Calculated properties

## tetragonal InGaPAs [P-4m2, #115], 2/2 SL
PBEsol results
mean electron effective mass: 0.03 m_e

## HgPbMg2Se4 [P3m1], 1 + 1 superlattice
MS2 results
mean electron effective mass: 0.15 m_e

## monoclinic aluminum indium gallium nitride AlIn2GaN4 [Cm, #8], 1/1 SL
r2SCAN results
mean electron effective mass: 0.13 m_e

## orthorhombic HfSiO4 [Cmmm, #65]
r2SCAN results
mean electron effective mass: 0.54 m_e

## tetragonal HfZrGeSiO8 [I-4, #82], 1/1 SL
PBE results
mean electron effective mass: 1.57 m_e

## monoclinic Th2N2BrCl [P21/m, #11], 2/2 SL
r²SCAN+SOC results
mean electron effective mass: 0.70 m_e

## Cs2Sn2IBr4Cl [P4/mmm], 2 + 2 superlattice
r2SCAN results
mean electron effective mass: 0.15 m_e

## hexagonal BiTeF [P63mc, #186]
PBEsol results
mean electron effective mass: 0.27 m_e

## tetragonal rubidium tin cadmium iodide Rb2SnCdI6 [P4/m, #83]
LDA results
mean electron effective mass: 0.51 m_e

## Cd3SSeTe [Cm]
vdW-DF-cx results
mean electron effective mass: 0.07 m_e

## tetragonal lithium bismuth telluride LiBiTe2 [I41/amd, #141]
r2SCAN results
mean electron effective mass: 0.06 m_e

## tetragonal sodium silver indium selenide NaAgIn2Se4 [I-4, #82], 1/1 SL
r2SCAN results
mean electron effective mass: 0.15 m_e

## hexagonal WMoSe2S2 [P-6m2, #187], 2/2 SL
LDA results
mean electron effective mass: 0.62 m_e